First-principles data

[HSE06 on r²SCAN geometries] amorphous In-Ga-Zn oxide (In:Ga:Zn = 1:3:6), O atom (neighbours Ga at 1.82 Å (which has 3 O), Zn at 1.89 Å (4 O), Zn at 1.91 Å (4 O); 2.72 Å from the defect) at an O vacancy (charge +1; the missing O was bonded to 1 Ga and 3 Zn; nearest metals Ga at 1.8 Å, Zn at 1.9 Å, Zn at 2.3 Å, Zn at 2.7 Å and Zn at 3.0 Å) (remark: not checked against measurements; a learned potential made the glass; this form is never the stable one in HSE06): isotropic ¹⁷O hyperfine coupling = -43.7 MHz, principal ¹⁷O hyperfine value (smallest in size) = -30.6 MHz, principal ¹⁷O hyperfine value (middle in size) = -31.0 MHz, principal ¹⁷O hyperfine value (largest in size) = -69.5 MHz
[DFT (r2SCAN)] amorphous InGaZnO4 of low density (4.75 g/cm³), O atom (neighbours Ga at 1.91 Å (which has 3 O), Zn at 1.95 Å (3 O), Zn at 1.97 Å (4 O), In at 2.35 Å (5 O); 2.85 Å from the defect) at an O vacancy (charge +1; the missing O was bonded to 1 In, 2 Ga and 1 Zn; nearest metals Ga at 1.9 Å, Ga at 2.1 Å, In at 2.3 Å, Zn at 2.5 Å and Ga at 2.9 Å) (remark: not checked against measurements; a learned potential made the glass; this form is never the stable one in HSE06): isotropic ¹⁷O hyperfine coupling = -96.0 MHz, principal ¹⁷O hyperfine value (smallest in size) = -89.0 MHz, principal ¹⁷O hyperfine value (middle in size) = -89.0 MHz, principal ¹⁷O hyperfine value (largest in size) = -111 MHz
[HSE06 on r²SCAN geometries] amorphous Ga-Zn-O with Ga:Zn = 2:1, O atom (neighbours Ga at 1.82 Å (which has 4 O), Ga at 1.86 Å (3 O), Zn at 2.00 Å (4 O); 2.72 Å from the defect) at an O vacancy (charge +1; the missing O was bonded to 2 Ga and 1 Zn; nearest metals Ga at 1.9 Å, Zn at 2.3 Å, Ga at 2.4 Å, Ga at 2.9 Å and Ga at 3.3 Å) (remark: not checked against measurements; a learned potential made the glass; this form is never the stable one in HSE06): isotropic ¹⁷O hyperfine coupling = -75.0 MHz, principal ¹⁷O hyperfine value (smallest in size) = -62.0 MHz, principal ¹⁷O hyperfine value (middle in size) = -63.0 MHz, principal ¹⁷O hyperfine value (largest in size) = -101 MHz
[HSE06 on r²SCAN geometries] amorphous phase of In-Ga-Zn-O with 1:1:4 cation stoichiometry, O atom (neighbours Ga at 1.89 Å (which has 5 O), Zn at 2.04 Å (4 O), Ga at 2.08 Å (5 O), In at 2.25 Å (5 O); H at 2.21 Å; 2.21 Å from the defect) at interstitial H (charge 0; as H on metal; nearest metals Zn at 1.8 Å, Zn at 2.1 Å, Ga at 2.4 Å, Zn at 2.4 Å and Zn at 2.9 Å) (remark: a learned potential made the glass; this form is never the stable one in HSE06): isotropic ¹⁷O hyperfine coupling = -28.8 MHz, principal ¹⁷O hyperfine value (smallest in size) = -10.0 MHz, principal ¹⁷O hyperfine value (middle in size) = -10.1 MHz, principal ¹⁷O hyperfine value (largest in size) = -66.2 MHz